First-principles data

When triclinic vanadium fluorophosphate (P-1, triclinic) is calculated with r2SCAN+U, the average Bader volume of V is 7.1 Å3, the average Bader volume of P is 2.7 Å3, the average Bader volume of O is 13.4 Å3 and the average Bader volume of F is 13.5 Å3. We ran r2SCAN+U on K2TlPu3O12 (R-3m) and found that its average Bader volume of K is 23.1 Å3, its average Bader volume of Tl is 25.8 Å3, its average Bader volume of Pu is 13.1 Å3 and its average Bader volume of O is 16.3 Å3. We ran r2SCAN+U on Ca3FeScSi3O12 (Ia-3) and found that its average Bader volume of Ca is 11.2 Å3, its average Bader volume of Fe is 7.6 Å3, its average Bader volume of Sc is 8.0 Å3, its average Bader volume of Si is 2.9 Å3 and its average Bader volume of O is 13.9 Å3. When DyZnAl (P63/mmc) is calculated with r²SCAN, the average Bader volume of Dy is 18.0 Å3, the average Bader volume of Zn is 24.3 Å3 and the average Bader volume of Al is 19.1 Å3. When tetragonal Ta5Ga2Ge (I4/mcm, tetragonal) is calculated with r²SCAN, the average Bader volume of Ta is 16.4 Å3, the average Bader volume of Ga is 15.8 Å3 and the average Bader volume of Ge is 18.8 Å3. We ran r²SCAN on rhombohedral Y3Pd2Al7 (R-3m, rhombohedral) and found that its average Bader volume of Y is 16.7 Å3, its average Bader volume of Pd is 27.0 Å3 and its average Bader volume of Al is 17.4 Å3. We ran r²SCAN on ScAgGa4 (Immm) and found that its average Bader volume of Sc is 11.6 Å3, its average Bader volume of Ag is 19.4 Å3 and its average Bader volume of Ga is 18.4 Å3. We ran r2SCAN+rVV10 on monoclinic KNaZrSe3 (C2/c, monoclinic) and found that its average Bader volume of K is 23.6 Å3, its average Bader volume of Na is 9.7 Å3, its average Bader volume of Zr is 14.9 Å3 and its average Bader volume of Se is 42.3 Å3. When orthorhombic CaRu2GeN (Cmcm, orthorhombic) is calculated with r²SCAN, the average Bader volume of Ca is 12.5 Å3, the average Bader volume of Ru is 17.8 Å3, the average Bader volume of Ge is 16.1 Å3 and the average Bader volume of N is 12.9 Å3. When monoclinic Bi2CrS4 (C2/m, monoclinic) is calculated with r²SCAN, the average Bader volume of Bi is 23.0 Å3, the average Bader volume of Cr is 11.6 Å3 and the average Bader volume of S is 26.7 Å3. We ran r²SCAN on HfZr3Cu2 (P4mm) and found that its average Bader volume of Hf is 18.7 Å3, its average Bader volume of Zr is 18.2 Å3 and its average Bader volume of Cu is 19.5 Å3. We ran r²SCAN on tetragonal Ba5Y (P4/mmm, tetragonal) and found that its average Bader volume of Ba is 58.7 Å3 and its average Bader volume of Y is 64.2 Å3. We ran r²SCAN on Co4Ga3Ge (R3) and found that its average Bader volume of Co is 11.9 Å3, its average Bader volume of Ga is 12.0 Å3 and its average Bader volume of Ge is 13.7 Å3. When orthorhombic BaNiTiS3 (Cmcm, orthorhombic) is calculated with r²SCAN, the average Bader volume of Ba is 24.3 Å3, the average Bader volume of Ni is 11.7 Å3, the average Bader volume of Ti is 9.5 Å3 and the average Bader volume of S is 23.7 Å3. We ran r²SCAN on hexagonal PrMgGa (P-62m, hexagonal) and found that its average Bader volume of Pr is 24.5 Å3, its average Bader volume of Mg is 9.3 Å3 and its average Bader volume of Ga is 40.3 Å3. We ran r²SCAN on monoclinic FeGeP6 (C2/m, monoclinic) and found that its average Bader volume of Fe is 10.5 Å3, its average Bader volume of Ge is 13.8 Å3 and its average Bader volume of P is 17.3 Å3.